When Mo(111) with adsorbed (CH3)3CNH is calculated with rev-vdW-DF2, the total net Bader charge summed over the adsorbate atoms is -0.57 e, the work function shift on adsorption at 1 adsorbate per 1.2 nm² is -0.63 eV and the highest harmonic wavenumber of the adsorbate is 3219 cm^-1.
When SiMe3(NMe2) adsorbed on fluorinated bixbyite In2O3(111), with 3.4 bridging F per nm² (intact molecule, surface coverage 0.56 nm^-2) is calculated with r²SCAN+rVV10, the q_ads (Bader, net) is 0.13 e and the adsorption-induced change in vacuum level, ΔE_vac is -0.67 eV.
When Ir(111) with adsorbed CH3CH(CH3)O is calculated with rev-vdW-DF2, the total net Bader charge summed over the adsorbate atoms is -0.37 e, the work function shift on adsorption at 1 adsorbate per 1.03 nm² is -0.94 eV and the highest harmonic wavenumber of the adsorbate is 3019 cm^-1.
We ran r²SCAN+rVV10 on MeOH adsorbed on a free sheet of graphene (intact molecule, surface coverage 0.77 nm^-2) and found that its q_ads (Bader, net) is -0.01 e and its work function shift upon adsorption is 0.37 eV.
We ran rev-vdW-DF2 on dmpd adsorbed on Ru(10-15) (dmpd: 2,4-dimethylpentadienyl) and found that its total net Bader charge summed over the adsorbate atoms is -0.46 e, its work function shift on adsorption at 1 adsorbate per 1.35 nm² is -0.58 eV and its highest harmonic wavenumber of the adsorbate is 3050 cm^-1.
When H2O on Cl-terminated Si(111), all top-layer Si dangling bonds capped by Cl (intact molecule, surface coverage 0.87 nm^-2) is calculated with r²SCAN+rVV10, the q_ads (Bader, net) is -0.01 e and the adsorption-induced change in vacuum level, ΔE_vac is 0.14 eV.
When SiCl2SiCl3 adsorbed on Si-terminated tetragonal MoSi2(112) precovered with 3.2 CH per nm² (1.24 nm² surface supercell) is calculated with rev-vdW-DF2, the total net Bader charge summed over the adsorbate atoms is -0.35 e, the adsorbate-induced work function change is 0.59 eV and the highest harmonic wavenumber of the adsorbate is 566 cm^-1.
We ran r²SCAN+rVV10 on HexSH adsorbed on α-cristobalite SiO2(101) with 4.9 single silanols per nm² (intact molecule, surface coverage 0.61 nm^-2) and found that its q_ads (Bader, net) is 0.06 e and its adsorption-induced change in vacuum level, ΔE_vac is -0.06 eV.
We ran r²SCAN+rVV10 on MoO2Cl2 on the chlorinated monoclinic HfO2 (-111) surface (Cl: 2.3 terminal, 6.9 bridging per nm²) (intact molecule, surface coverage 0.76 nm^-2) and found that its q_ads (Bader, net) is -0.01 e and its adsorption-induced change in vacuum level, ΔE_vac is 0.08 eV.
When the TiNF3 adsorbate on the N/Ti-terminated TiN(100) facet is calculated with rev-vdW-DF2, the total net Bader charge summed over the adsorbate atoms is -1.39 e, the work function shift on adsorption at 1 adsorbate per 1.07 nm² is 0.99 eV and the highest harmonic wavenumber of the adsorbate is 776 cm^-1.
We ran r²SCAN+rVV10 on AlMe2Cl adsorbed on Ge(100)-(2×1), with one SH and one H on each dimer, and every SH on the same side of the row (intact molecule, surface coverage 0.78 nm^-2) and found that its q_ads (Bader, net) is 0.00 e and its adsorption-induced change in vacuum level, ΔE_vac is 0.30 eV.
We ran r²SCAN+rVV10 on SiCl4 on β-Si3N4(0001) with surface coverages of 6.0 OH/nm² and 6.0 NH/nm² (intact molecule, surface coverage 0.67 nm^-2) (remark: the surface is metastable, as it has a lower form) and found that its q_ads (Bader, net) is 0.02 e and its adsorption-induced change in vacuum level, ΔE_vac is -0.15 eV.